With RPBE//rev-vdW-DF2, we obtain for F-precovered Mo(110) (7.1 × 10¹⁴ F cm⁻²): H2* → 2 H* (periodic surface cell of 1.12 square nanometres) (remark: not checked against measurements; the layer rearranges into a higher form than its reference, and a lower one may exist) a reaction energy relative to isolated adsorbed species, without coadsorbate interactions of -0.73 eV.
With rev-vdW-DF2, we obtain for the surface reaction cyclo[CCCH(O)CHCHCH](a) → CHCHCHCCCHO(a) on the Ru(10-11) facet (remark: not checked against measurements) a reaction energy relative to isolated adsorbed species, without coadsorbate interactions of -0.74 eV.